DFT results

Task: estimate the PBE+D3(BJ) result for a freestanding sheet of In$_2$TeSe (remark: doubtful).
Answer: electron affinity (EA) 4.1 eV